First-principles data

When Sc2CuGa3 (P3m1) is calculated with PET-OMAD-S (machine-learned potential), the cell volume per atom is 16.7 Å^3/atom.

We ran GGA-PBEsol on a neutral vacant Ag site in Ag2Cu3 (P4_2/m) (supercell of 30 atoms, under silver-rich conditions) and found that its defect formation energy is 1.09 eV.

When an Y-for-Mn substitution in AlB2-type MnB2 (substitution level 1/8) is calculated with HSE, the D(E) averaged from about 0.4 eV below to about 0.4 eV above E_F is 0.136 states/eV per atom, the spin polarization ratio near the Fermi energy is 7.60 %, the total magnetization of the cell is 2.563 μB and the largest on-site spin moment is 3.994 μB.

When a neutral vacant O site in YSiO (R-3m) (24-atom cell, μ_i = μ_i(pure element)) is calculated with GGA-PBEsol, the defect formation energy is 6.07 eV.

We ran HSE on the Nb2VAu(110) surface (P4/mmm) (9.1 Å thick layer) and found that its D(E) averaged from about 0.2 eV below to about 0.2 eV above E_F is 0.731 states/eV per atom.

When ZrNi4P2 (P4_2/mnm) is calculated with PBEsol+DMFT, the max. long-lived d moment (PM state) is 0.081 μB, the largest instantaneous d-shell magnetic moment is 0.995 μB and the mass enhancement m*/m is 1.294.

When a neutral vacant Y site (site 3 of 3) in LaY5Al4 (P4/mmm) (40-atom cell, μ_i = μ_i(pure element)) is calculated with r²SCAN (remark: doubtful), the defect formation energy is 1.69 eV.

When the PtPd2Ni4(11-20) surface (R3m) (4.0 Å thick layer) is calculated with GGA-PBEsol, the net magnetic moment μ is 0.63 μB/atom.